Calculations on a knocked-on sulfur atom in MoS2 (2H polytype, bonded to 3 Mo, 150-atom cell at 0 K, at r2SCAN+rVV10's lattice, kicked along [0.7 0.3 -1 0.48], 31° from pointing at a bonded neighbour, on a line that passes 0.8 Å from the S atom 4.4 Å ahead, one trajectory after a recoil of 51.4 eV) with r2SCAN molecular dynamics yield an E_pot(t = 3.88 fs) − E_pot(perfect crystal) of 5.02 eV, an E_pot(t = 5.25 fs) − E_pot(perfect crystal) of 9.90 eV, an E_pot(t = 8.29 fs) − E_pot(perfect crystal) of 20.29 eV, an E_pot(t = 11.81 fs) − E_pot(perfect crystal) of 18.33 eV, an E_pot(t = 17.3 fs) − E_pot(perfect crystal) of 13.91 eV and an E_pot(t = 26.81 fs) − E_pot(perfect crystal) of 22.49 eV.

With DFT-PBEsol, we obtain for the band of the Al-C stretch of CH3 bonded to Al (mixed with the rock of CH3 bonded to Al; one mode per cell) at the reacting site after the step AlMe3 → AlMe2* + Me* on bare Rh(111) (1.0 nm² cell) (remark: the product may have lower forms) an average length of the stretching bonds of 1.954 Å.

Calculations on NH2NH adsorbed on the Ru(0001) surface precovered with 5.9 × 10^14 Cl atoms/cm² (1.02 nm² cell) with rev-vdW-DF2 yield a q_Bader(ads) of -0.19 e, an adsorption-induced work function change of -0.35 eV and a highest harmonic wavenumber of the adsorbate of 3320 cm-1.

With TASK, we obtain for C in place of O close to the boundary between an amorphous Al2O3 film and the underlying bixbyite-structure In2O3(001) (2.5 Å into the bixbyite In2O3 from interface 1) (remark: one site in one model; includes a wider rearrangement of the stack; the same calculation in HSE06 missed its lab check) a +4/+2 transition level above the VBM of bixbyite In2O3 of 1.54 eV.

Calculations on the In_Si–Te_Si pair in Si (charge 0, spin 1/2, about C3v symmetry, nucleus: Si with 4 Si at 2.36 Å, 4.48 Å from the atom with the most spin, mean of 3 alike) with DFT-HSE06 (remark: the cell is far too small for this state) yield a net spin within the atom's Voronoi cell of 0.003 electrons and an integrated s spin density inside the atomic PAW sphere of 0.002 electrons.

With transition-state theory on rev-vdW-DF2 on r2SCAN+rVV10 geometries, we obtain for one N atom on free-standing graphene with one O_4V_2 centre (a divacancy whose 4 rim atoms are O) (remark: not checked against measurements; bonds of the sheet break open; rough, by a factor of ten or more; no tunnelling) a log10 of the jump frequency in s⁻¹ from the landing site over the through-membrane barrier at 25 °C of -17.9 and a log10 of the jump frequency in s⁻¹ from the landing site over the through-membrane barrier at 400 °C of -0.6.

Calculations on the C_Al–Mg_Al pair in α-Al2O3 in R-3c, #167 (charge -1, spin 1/2, about C1 symmetry, nucleus: Al with 6 O at 1.83 to 2.08 Å, 3.14 Å from the atom with the most spin) with DD-PBE0 on HSE06 geometries (remark: the isotropic part lacks core polarization) yield an isotropic hyperfine parameter a for ²⁷Al of 13.3 MHz and a ²⁷Al anisotropic hyperfine constant b (A∥ = a + 2b) of 1.41 MHz.

Calculations on an O atom (neighbours Ga at 1.82 Å (which has 4 O), In at 2.11 Å (5 O), In at 2.18 Å (5 O); 3.09 Å from the defect) at an O vacancy (charge 0; the missing O was bonded to 2 In and 1 Ga; nearest metals Zn at 1.5 Å, Ga at 1.8 Å, In at 2.2 Å, In at 2.4 Å and In at 3.7 Å) in amorphous mixed oxide of indium, gallium and zinc in the atomic proportions 1:2:1 with HSE06 on r2SCAN geometries (remark: such values missed their lab check; a learned potential made the glass) yield a ¹⁷O quadrupolar coupling constant C_Q of 6.64 MHz and a quadrupolar asymmetry parameter ηQ of 0.30.

With HSE06 at r2SCAN's lattice, we obtain for the B_Mg–Ti_Mg pair in MgO (charge +1, C1 symmetry, local vibrational mode: the highest of 4, mainly a stretch of O-B) (remark: its lab check passed, but had no case like this) a harm. freq. of 1205 cm-1.

Calculations on Si-Si bond cleavage in Si(SiH3)(OH)2-SiH3 (a cluster model of silicon) by OH⁻ in aqueous solution (6 further explicit waters, etchant at 1 mol/L, associative path) with PBE0-D3(BJ)/SMD//B3LYP-D4 (remark: this method missed its lab check) yield a Gibbs energy of activation at 25 °C taken as the largest increase from the reactants or any preceding minimum of 59.7 kJ/mol and a lg(k/s⁻¹) per bond from Eyring theory at 25 °C and c(etchant) = 1 mol/L of 2.3.

With rev-vdW-DF2 on r2SCAN+rVV10 geometries, we obtain for lone V atom on a substrate-free pristine 1T-SnS2 single layer (remark: the same calculation in r2SCAN+rVV10 missed its lab check; may not be converged; a lower state that displaces an atom of the sheet isn't counted) an adsorption energy at the most stable site, relative to the isolated atom (positive = bound) of 5.04 eV.

With r2SCAN+rVV10, we obtain for the reaction S-S + H2 → S-H + H-S of one molecule with one S-S bond in non-crystalline GeS2 (at one 2.05 Å bond picked for a low transition state and as typical, with the attacked S bonded to 1 S and 1 Ge, and the leaving S to 1 S and 1 Ge at an angle of 100° to the bond, in the product) (remark: a learned potential made the glass) a d(S_attacked–S_leaving) of 3.18 Å, a S–H distance (attacked atom to the molecule's attacking atom) of 1.36 Å, a distance of the transferred hydrogen from the incoming molecule's attacking hydrogen of 4.99 Å and a S(leaving)–H(transferred) distance of 1.35 Å.

With r2SCAN+rVV10, we obtain for a shorted capacitor of polar (Pca21) HfO2 (001) between Si-ended MoSi2(001) electrodes (8 cation planes thick, tetragonal MoSi2 strained to fit the film, abrupt single-domain model, polarization counted from cubic fluorite, polarized from bottom to top, with one O moved from the film's outermost layer into the electrode at the bottom interface, one per 52 Å², neutral cell) (remark: not checked against measurements) a relaxed vacancy–Si nearest-neighbor distance of 2.26 Å, a relaxed vacancy–O nearest-neighbor distance of 2.53 Å, a relaxed vacancy–Mo nearest-neighbor distance of 2.27 Å, a relaxed vacancy–Hf nearest-neighbor distance of 2.31 Å, a nearest Si distance from the moved O, relaxed geometry of 1.81 Å and a nearest Mo distance from the moved O, relaxed geometry of 2.08 Å.

With LC-ωPBE-D3(BJ)/SMD//B3LYP-D4, we obtain for water attack on the SiN_x model cluster SiF3-N(SiH3)2 in the aqueous phase with rupture of the Si–N bond (2 further explicit waters, in pure water, associative path) (remark: this method missed its lab check) a ΔG(separated reactants → adduct IM3) at 25 °C of 14.3 kJ/mol, a Gibbs free energy change at 25 °C from the separated reactants to transition state 4 (in which 2 H transfers occur) of 33.9 kJ/mol, a free energy ΔG of the fourth reaction intermediate referenced to infinitely separated reactants (adduct, 25 °C) of 5.2 kJ/mol, a Gibbs free energy at 25 °C of the fifth transition structure (breaking Si–N bond) referenced to the infinitely separated reactants of 13.3 kJ/mol and a Gibbs free energy change from the separated reactants to the product complex at 25 °C of -18.1 kJ/mol.

With rev-vdW-DF2, we obtain for the transition state for diffusion of O into the Si-terminated hexagonal MoSi2(10-11) surface (the most weakly bound atom of an adsorbed layer of 9.8 O atoms/nm² (7 per cell), with the others left on the surface, between its most stable site up to 2.15 Å deep and that 2.15 to 4.3 Å deep) (remark: the layer reconstructs the surface, and other reconstructions may be lower) an O–Si nearest-neighbour distance of 1.69 Å.

Calculations on the reaction AsH3(g) → AsH2* + H* (dissociative adsorption; AsH2 goes to the In atom and H to the P atom) at two top atoms that face each other across a trough (bare In and bare P) on clean (110) surface of InP (1.47 nm² cell) with RPBE//r2SCAN+rVV10 (remark: r2SCAN+rVV10 missed its lab check on barriers) yield a barrier height ΔE‡ referenced to the adsorbed reactant state of 0.33 eV, a TS energy relative to isolated reactants of 0.24 eV and a reverse activation barrier Ea,r of 0.44 eV.

With r2SCAN+rVV10, we obtain for hexafluoroacetylacetone (enol) adsorbed on β-Si3N4(0001) with 6.0 OH and 6.0 NH per nm² (coverage 0.67 per nm², intact) (remark: the surface is metastable, as it has a lower form) a total Bader charge summed over the adsorbate atoms, net of nuclear charge of -0.02 e and an adsorption-induced vacuum level shift of -0.20 eV.

Calculations on Au_Ga in GaN (charge +1, spin 3/2, about C3v symmetry, nucleus: Ga with 4 N at 1.94 to 1.96 Å, 3.23 Å from the atom with the most spin, mean of 3 alike) with DD-PBE0 on HSE06 geometries (remark: the isotropic part lacks core polarization) yield a Fermi contact term for ⁶⁹Ga of -15.8 MHz and a b(⁶⁹Ga) (axial hf term, A∥ = a + 2b) of 0.94 MHz.

Calculations on a surface Ta atom (bonded to 3 N, and to O of the adsorbate; level with the adsorbate-free surface's top heavy atom; one of 3 alike) beside reacted iPrOH (split into C3H7O (on Ta) and H (on Ta)) on bare θ-TaN(0001), ending in Ta (coverage 1.12 per nm²) with PBEsol ΔSCF on r2SCAN+rVV10 geometries (remark: its lab check passed, but had no case like this; the surface is metastable, as it has a lower form; other products may be lower) yield a Ta 4f7/2 BE shift from the substrate signal of -0.46 eV.

Calculations on an extra Ag atom in organosilicate glass (SiCOH) with one methyl group to three Si (charge -1, mean over cells' lowest sites) with DFT-r2SCAN (remark: the glass is a bond-switching model) yield a QB(Ag) of 0.05 e and a total magnetic moment of 0.0 μB.

Calculations on the Ba_Hf–Ta_Hf pair in baddeleyite-type HfO2 (in its lowest form at each charge) with DFT-r2SCAN (remark: not checked against measurements) yield a charge-state -2 relaxation volume, Fermi level pinned to the valence band edge of 18.4 Å³ and an Ω_rel for q = -2 with EF at the conduction-band minimum of 16.7 Å³.

With r2SCAN+rVV10, we obtain for the band of the Si-O stretch of OH bonded to Si (mixed with the symmetric N-C stretch of CH3 bonded to N; one mode per cell) at the reacting site after the step O-H* + HfCp(NMe2)3 → O-Hf(NMe2)3* + CpH on α-cristobalite SiO2(101) with 4.9 single silanols per nm² (1.6 nm² cell) (remark: not checked against measurements; the product may have lower forms) a surface-normal component of the infrared intensity per cell of 1.4 km/mol.

Calculations on Br_S-doped cubic ZnS (F-43m) at 6.25% S-site occupancy (1.6×10^21 cm^-3) (periodic array of neutral dopants, at the undoped r2SCAN lattice, no spin-orbit coupling) with HSE06 on r2SCAN geometries (remark: this method missed its lab check) yield a computed shift in bandgap energy from the undoped to the doped crystal (host-like band edges) of -0.132 eV.

With PBEsol on r2SCAN geometries, we obtain for an Ta atom occupying an Ir site in amorphous Ir45Ta55 (mean over sites) (remark: not checked against measurements; a learned potential made the glass; some hops end in hardly any well; only 1 site gave a value; sites were chosen for an easy hop of the host's atom) an Em into a neighbouring V_Ir of 0.22 eV.

Calculations on the band of the antisymmetric C-H stretch of CH3 bonded to N (2 modes per cell) at the reacting site after the step SiMe3(NMe2) → SiMe3* + NMe2* on pristine Ge(100) in the p(2×2) asymmetric-dimer structure (1.3 nm² cell) with r2SCAN+rVV10 (remark: the product may have lower forms) yield an intensity-weighted band centre (harmonic) of 3068 cm-1, an anharmonicity-corrected wavenumber (Morse model) of 2938 cm-1 and a harmonic wavenumber with deuterium substituted for hydrogen of 2271 cm-1.

With r2SCAN+rVV10//rev-vdW-DF2, we obtain for the reaction Ir(C2H4)2(acac)* → Ir(C2H4)2* + acac* on Ir(211) precovered with 7.7 O per nm² (1.82 nm² cell, acac: acetylacetonate) (remark: the same calculation in rev-vdW-DF2 missed its lab check on clean surfaces' barriers; the barrier may be too high, as the path starts above the reactants' lowest state; only an estimate, as no saddle converged) an Ea from the adsorbed reactant of 1.47 eV, an energy of the activated complex relative to the reactant in the gas phase of -1.25 eV and a difference in gas-referenced transition-state energy between the covered and clean surfaces (covered − clean) of 2.50 eV.

With DFT-r2SCAN, we obtain for BaF2 in Fm-3m (fluorite-type structure, in tension along [100], other stresses relaxed) (remark: past the first instability in r2SCAN) a volume change at 17.5% tensile strain of 6.7 %, a volume change at 20% tensile strain of 8.0 %, a volume change at 22.5% tensile strain of 9.5 %, a volume change at 25% tensile strain of 11.2 %, a volume change at 27.5% tensile strain of 13.0 % and a volume change at 30% tensile strain of 14.9 %.

Calculations on a Zn atom (bonded to 3 O; to 4 O without the defect; 2.41 Å from the defect) at an O vacancy (charge +2; the missing O was bonded to 1 Ga and 2 Zn; nearest metals Zn at 2.4 Å, Ga at 2.4 Å, Zn at 3.0 Å, Zn at 3.2 Å and Zn at 3.5 Å) in amorphous Ga-Zn oxide (Ga:Zn = 1:2) with HSE06 on r2SCAN geometries (remark: such values missed their lab check; a learned potential made the glass) yield a QCC C_Q for Zn-67 of 58.1 MHz.

With rev-vdW-DF2, we obtain for atomic hydrogen adsorbed on the Si-terminated (10-12) surface of NbSi2 with 13.7 preadsorbed oxygen atoms per nm² (1.53 nm² cell) (remark: the surface itself rearranges; the layer rearranges into a lower form than its reference; may include a further rebuilding of the surface) a q_Bader(ads) of -0.58 e, an adsorption-induced work function change of 0.00 eV and a highest harmonic wavenumber of the adsorbate of 1554 cm-1.

Calculations on an In atom (bonded to 5 O at 2.09 to 2.27 Å) in amorphous In-Zn mixed oxide with a molar In-to-Zn ratio of 1:5 (defect-free, quenched sample 3) with DFT-r2SCAN (remark: such values missed their lab check, which had only other elements; a learned potential made the glass) yield a ¹¹⁵In quadrupole coupling C_Q (eQV_zz/h) of -166 MHz and a quadrupolar asymmetry parameter ηQ of 0.66.

With RPBE on rescaled r2SCAN geometries, we obtain for an unsupported 0.47-nm-thick nanosheet with (110) faces, made of TaC in Fm-3m, #225 (3 atomic layers, 300 K, current along [1-10]) (remark: not checked against measurements) a Sharvin conductance per unit width with EF shifted by -0.2 eV of 6.44 G₀/nm, a Sharvin conductance per unit width with EF shifted by -0.1 eV of 6.39 G₀/nm, a Sharvin conductance per unit width with EF shifted by +0.1 eV of 5.55 G₀/nm and a Sharvin conductance per unit width with EF shifted by +0.2 eV of 5.64 G₀/nm.

Calculations on wurtzite AlN with Ca on 2.08% of the cation sites and O on 2.08% of the anion sites (stress-free, one quasi-random Al47CaN47O cell, uniform polarization reversal through the layered hexagonal structure) with r2SCAN+rVV10 yield a saddle-point volume per cation site of 19.79 Å³, a transition-state c/a ratio of 1.297 and a computed bandgap (at the transition state) of 3.80 eV.